r2SCAN+rVV10 predicts that O3 adsorbed on bare Ru(10-10) (coverage 1.09 per nm², reacted: split into 3 × O (on Ru), 2 O-O bonds opened) (remark: this method missed its lab check; other products may be lower) has a reactive adsorption energy from the gas (negative if exothermic) of -10.62 eV.
PBEsol on HSE06 geometries gives a Li atom occupying a Ga lattice site adjacent to a Si atom occupying a Ga lattice site (Li_Ga–Si_Ga) in GaN (gallium nitride) (charge +1, spin 1, about C1 symmetry, nucleus: N with 3 Ga at 1.94 to 1.95 Å and 1 Li at 2.31 Å, with the most spin, mean of 2 alike) a ¹⁴N Fermi contact hyperfine constant of 7.09 MHz, a dipolar hyperfine coupling T of ¹⁴N (A∥ = A_iso + 2T) of 10.6 MHz, a quadrupolar coupling constant CQ for nitrogen-14 of 1.52 MHz and a ∫(ρ↑ − ρ↓) dV over the atom's Voronoi cell of 0.481 electrons.
HSE gives interstitial O near the interface of amorphous Al2O3 on amorphous InGaZnO4 (1.5 Å into the amorphous InGaZnO4 from interface 2, bonded to 1 Al + 1 O at charge 0, bonded to 1 Al + 2 In at charge -2) (remark: one site in one model; includes a wider rearrangement of the stack; not converged with the cell's size; this method missed its lab check) an effective U for charge state -1 of -0.45 eV.
r²SCAN predicts that W at the Σ7 (321)[-111] symmetric tilt grain boundary in fcc Ir (substituting for Ir 0.5 Å from the boundary plane, one solute atom per 0.83 nm²) (remark: this method missed its lab check) has a solute binding energy relative to a substitutional site in bulk Ir, negative if bound of 0.46 eV.
HSE06 ΔSCF on r2SCAN+rVV10 geometries gives a surface F atom (bonded to Hf; accepting an H bond from O; 1.6 Å below the adsorbate-free surface's top heavy atom) beside intact adsorbed H2O on amorphous HfO2 bearing 6.7 fluorine atoms per square nanometer (coverage 0.84 per nm²) (remark: its lab check passed, but had no case like this; one small patch, and a learned potential made the glass; the surface is metastable, as it has a lower form; a bond of the surface opens) a F 1s binding energy (referenced to the vacuum level of the adsorbate-free surface, calibrated to one measured line) of 690.88 eV.
r2SCAN-D4/SMD//B3LYP-D4 gives the reaction in which H2O2 oxidises the Ge–Ge bond of the germanium model fragment GeH2(GeH3)-GeH3 in an aqueous medium (6 further explicit waters, etchant at 1 mol/L, one-step oxidation) (remark: this method missed its lab check; another saddle is lower in this method; ωB97M-V's barriers for Ge and SiGe are far above those from measured etch rates) a ΔG‡ at 25 °C (maximum rise in G from the reactants or any prior minimum) of 135.5 kJ/mol and a log10 of the Eyring rate constant per bond (s⁻¹) at 25 °C and 1 M etchant of -10.9.
r2SCAN+rVV10//rev-vdW-DF2 predicts that the step Rh(acac)3* → Rh(acac)2* + acac* on the (211) face of rhodium precovered by 1.1 acetylacetonate adsorbates per nm² (1.78 nm² cell, acac: acetylacetonate) (remark: the same calculation in rev-vdW-DF2 missed its lab check on clean surfaces' barriers; DFT didn't follow the whole path; the slab's lower magnetic state isn't used) has an Ea from the adsorbed reactant of 1.37 eV.
PBEsol + non-self-consistent spin-orbit coupling on rescaled r2SCAN geometries predicts that a freestanding NW (wire axis ∥ [2-1-10], D = 1.35 nm) of Al3Ir (P63/mmc, no. 194) (40 atoms per repeat, as Al30Ir10, 300 K, current along the wire) (remark: not checked against measurements) has a ballistic conductance at E − EF = -0.2 eV of 8.71 G₀, a ballistic conductance at E − EF = -0.1 eV of 8.21 G₀, a ballistic conductance at E − EF = +0.1 eV of 6.93 G₀ and a ballistic conductance at E − EF = +0.2 eV of 7.37 G₀.
r²SCAN gives substitutional Si adjacent to an interstitial O atom (Si_Ge–O_i) in Ge (germanium) (at the measured lattice, charge 0, Cs symmetry, atom: the defect's O, with 1 Si and 1 Ge as neighbours) a Si–O–Ge bond angle of 146 degrees.
ωB97M-V/SMD//B3LYP-D4 gives the intermediate in the aqueous oxidation of the Si-Si bond of Si(OH)3-Si(SiH3)2GeH3 (a cluster model of SiGe) by HO2⁻ (3 further explicit waters, etchant at 1 mol/L, multistep oxidation; at this point: adduct) a Wiberg index of the scissile Si–Si bond to the leaving group of 0.77, an IAO charge on the central Si atom of 1.58 e and an IAO atomic charge on the departing Si atom of -0.24 e.
B3LYP-D4/C-PCM gives oxidation of the Si-H bond of SiH2(SiH3)-H by H2O2 in HF-containing aqueous solution, SiH2(SiH3)-H modelling Si (3 further explicit waters, etchant at 1 mol/L, its parts already together, multistep oxidation) (remark: this method missed its lab check) a Gibbs free energy increase at 25 °C between the two points that define the ωB97M-V barrier of 148.4 kJ/mol.
r²SCAN gives interstitial O near the interface of SiO2 on 4H-SiC(11-20) (1.7 Å into the 4H-SiC from interface 2, bonded to 3 Si at charge +2, bonded to 1 C + 1 Si at charge -2) (remark: one site in one model; includes a wider rearrangement of the stack; the defect moves or rebonds away from this site; the same calculation in HSE06 missed its lab check) an effective U for charge state 0 of 2.43 eV.
r2SCAN+rVV10 on rescaled r2SCAN geometries predicts that carbon trapped by the hafnium vacancy in HfN (hafnium nitride) (Fm-3m, no. 225) (C next to 1 N, host N displaced off the lattice sites) (remark: not checked against measurements) has an interstitial C–vacancy binding energy without zero-point correction (positive = attractive) of 0.78 eV and a zero-point-corrected vacancy binding energy E_bind of interstitial C (ZPE from r2SCAN, positive when binding is favorable) of 0.75 eV.
LAK ΔSCF on r2SCAN geometries predicts that an In atom (with a share of the trapped electrons; neighbours O at 2.09, 2.13 and 2.20 Å; nearest metal In at 2.93 Å; 4.35 Å from the defect) at an O vacancy holding one H (charge -1; as H on metal; the missing O was bonded to 2 In and 1 Ga; nearest metals Ga at 1.9 Å, In at 2.3 Å, In at 2.3 Å, In at 3.3 Å and In at 3.5 Å) in amorphous indium gallium zinc oxide with an atomic ratio of In:Ga:Zn = 3:2:1 (remark: not checked against measurements; a learned potential made the glass; it may ionize in a larger cell; metals trap two of the electrons, and in HSE06 such forms are almost never as stable as charge +1; without the cell's charged background, about 0.2 eV higher per unit of positive charge) has an In 3d BE shift vs. mean In BE of the defect-free film of -0.84 eV.
r2SCAN on HSE06 geometries gives a Li atom occupying a Mg lattice site (Li_Mg) in MgO (magnesium oxide) (charge 0, spin 1/2, about C4v symmetry, nucleus: O with 5 Mg at 2.14 to 2.21 Å and 1 Li at 2.30 Å, with the most spin) (remark: HSE06, which gave the structure, may spread the hole too far; in a test radical the isotropic part was over 25% off the all-electron value) an isotropic ¹⁷O HFCC of -50.6 MHz and an electron–nuclear dipolar coupling constant T for ¹⁷O (A∥ = A_iso + 2T) of -64.5 MHz.
HSE gives a Pd atom occupying a Ti lattice site (Pd_Ti) in tetragonal strontium titanate (I4/mcm, no. 140) (charge -2, spin 1, about Ci symmetry, nucleus: Ti with 6 O at 1.80 to 2.02 Å, 3.9 Å from the atom with the most spin, mean of 4 alike) (remark: some of the distortion may be the host's own) a ∫(ρ↑ − ρ↓) dV over the atom's Voronoi cell of 0.024 electrons, a l = 0 projected spin population in the atom's PAW sphere of 0.002 electrons, a p contribution to the site's PAW-sphere spin magnetisation of 0.003 electrons and a d-projected spin magnetization within the atom's PAW sphere of 0.025 electrons.
DD-r2SCAN predicts that an Al atom occupying a Ge lattice site (Al_Ge) in alpha-quartz germanium dioxide (P3121, no. 152) (net spin 1 μB at charge 0 and 0 μB at charge -1) has a mass-weighted structural difference ΔQ = (Σ mi ΔR_i²)^½ between charge states 0 and -1 of 2.76 amu^½ Å and a maximum atomic displacement between charge states 0 and -1 of 0.19 Å.
r2SCAN with semicore states gives an O atom (bonded to 2 In, 1 Ga and 1 Zn at 1.89 to 2.23 Å) in amorphous In-Ga-Zn oxide (In:Ga:Zn = 4:1:1) (defect-free, quenched sample 7) (remark: such values missed their lab check; a learned potential made the glass) an electric quadrupole coupling constant C_Q of the O-17 nucleus of -1.84 MHz.
HSE predicts that a Cl atom occupying an O lattice site adjacent to a Ga atom occupying an Al lattice site (Cl_O–Ga_Al) in corundum (alumina) (charge +2, spin 1/2, about C1 symmetry, nucleus: O with 3 Al at 1.86 to 2.01 Å, with the most spin) has an isotropic ¹⁷O HFCC of -51.8 MHz, an electron–nuclear dipolar coupling constant T for ¹⁷O (A∥ = A_iso + 2T) of -96.6 MHz, an eQV_zz/h at the ¹⁷O nucleus of -9.76 MHz, an asymmetry parameter of the electric-field-gradient (EFG) tensor of 0.28, a ∫(ρ↑ − ρ↓) dV over the atom's Voronoi cell of 0.605 electrons and a l = 0 projected spin population in the atom's PAW sphere of 0.011 electrons.
ωB97M-V//r2SCAN+rVV10 predicts that XeF2 adsorbed on the clean La2O3(0001) surface of the hexagonal phase (coverage 0.83 per nm², reacted: split into Xe (on La) and 2 × F (on La), 2 Xe-F bonds opened) (remark: not checked against measurements; other products may be lower) has a reactive adsorption energy from the gas (negative if exothermic) of -4.71 eV.
rev-vdW-DF2 on r2SCAN+rVV10 geometries gives one CO molecule in As2Se3 in the amorphous state (at one cell's lowest site, centred 2.7 Å from the nearest atom of the undisturbed glass, closest contact C to As 2.76 Å) (remark: not checked against measurements; a learned potential made the glass) a solution energy E_sol (gas-phase reference, negative = bound) of -0.10 eV.
GGA-PBEsol gives Be (beryllium) (P63/mmc, no. 194) (in tension along [0001], other stresses relaxed) (remark: the same calculation in r2SCAN missed its lab check) a theoretical tensile strength, taken at the first true-stress peak of 23.8 GPa.
DFT-LDA predicts that the tetragonal polymorph of Hf0.5Zr0.5O2 (P42/nmc) with 6.25% of its cation sites taken by Mg and 12.5% by Nb (stress-free, one quasi-random Hf13Zr13Nb4Mg2O64 cell) (remark: not checked against measurements; the tetragonal cell is distorted, and is tetragonal only on average) has an ε∞ (mean) of 5.50.
PBEsol on r2SCAN+rVV10 geometries gives a shorted capacitor of polar (Pca21) Hf0.5Zr0.5O2 (001) between RuAl(110) electrodes (8 cation planes thick, ordered alloy, CsCl-type RuAl strained to fit the film, abrupt single-domain model, polarization counted from cubic fluorite, with 1/2 H added for each outermost cation at its top interface, polarized toward the top interface) (remark: not checked against measurements) a change in electron barrier height at the top interface relative to the stoichiometric interface of 0.23 eV.
LAK ΔSCF on r2SCAN geometries gives a Ga atom (with a share of the trapped electrons; neighbours O at 1.92, 1.92 and 1.97 Å; nearest metal Ga at 2.50 Å; 1.87 Å from the defect) at an O vacancy (charge 0; the missing O was bonded to 4 Ga; nearest metals Ga at 1.9 Å, Ga at 1.9 Å, Ga at 2.4 Å, Ga at 2.8 Å and Ga at 3.1 Å) in a-In-Ga-O (cation ratio In:Ga = 1:5) (remark: not checked against measurements; a learned potential made the glass; includes a lasting rearrangement of the glass) a Ga 2p BE shift vs. mean Ga BE of the defect-free film of -0.61 eV.
PBEsol ΔSCF on r2SCAN geometries gives a missing O atom adjacent to an interstitial H atom (v_O–H_i) in wurtzite beryllium oxide (charge -3, atom: Be with 1 H at 1.33 Å, 1 O at 1.80 Å and 4 Be at 1.89 to 2.04 Å, 1.3 Å from the defect) (remark: such values missed their lab check, which had only other elements) a Be 1s XPS chemical shift relative to the defect-free host of -5.38 eV.
LDA on r2SCAN+rVV10 geometries gives an orthorhombic (Pca2_1) Hf0.5Zr0.5O2(001) ferroelectric capacitor with Mo(110) electrodes at zero bias (8 cation planes thick, ordered alloy, bcc Mo strained to fit the film, abrupt single-domain model, polarization counted from cubic fluorite, with Ru in place of the metal of the electrode's first plane at its top interface, polarized toward the top interface) (remark: not checked against measurements; an electrode reconstructed) an E⊥ in the film (normal to the film plane, negative if opposing P) of 4.7 MV/cm.
RPBE//rev-vdW-DF2 predicts that CH3C(CH)OH adsorbed on Al-terminated NiAl(100) (remark: the same calculation in rev-vdW-DF2 missed its lab check; some starts fell apart, so it may be short-lived) has an E_form (ref. CH4(g), H2O(g), H2(g)) of 3.11 eV.
HSE06 on r2SCAN geometries predicts that an O atom (bonded to 2 In and 1 Ga; 3.10 Å from the defect) at interstitial H (charge +1; as a hydroxyl; nearest metals Ga at 2.4 Å, Ga at 2.5 Å, Ga at 2.9 Å, Ga at 2.9 Å and In at 3.4 Å) in amorphous In-Ga-Zn oxide (In:Ga:Zn = 2:3:1) (remark: such values missed their lab check; a learned potential made the glass) has an electric quadrupole coupling constant C_Q of the O-17 nucleus of 4.53 MHz.
PBEsol on r2SCAN geometries predicts that Re on Ti's site in TiSi2 (Fddd) (rich limits set by the pure elements or spontaneous vacancies, ignoring other compounds) (remark: not checked against measurements) has a solution energy of Re under Ti-rich conditions, relative to bulk Re of 0.46 eV and a solution energy of Re under Si-rich conditions, relative to bulk Re of -1.55 eV.
HSE06 ΔSCF on r2SCAN+rVV10 geometries predicts that a surface Sn atom (bonded to 5 O, and to O of the adsorbate; 1.5 Å below the adsorbate-free surface's top heavy atom; one of 2 alike) beside reacted HCOOH (split into CHO2 (on Sn) and H (on O)) on clean rutile SnO2(110) (coverage 0.78 per nm²) (remark: its lab check passed, but had no case like this; other products may be lower) has a ΔBE(Sn 3d5/2) vs. the substrate peak of 0.38 eV.
r2SCAN+rVV10 gives the etch step *GaBr + HBr(g) → *GaBr-Br + H (on 1 P), where Br is shared with Ga (HBr splitting its H-Br bond; once the site has reacted with 1 HBr) on clean GaP(110) surface (1.25 nm² cell) (remark: not checked against measurements) an E_ads of the reactant prior to reaction (more negative = stronger binding) of -0.82 eV.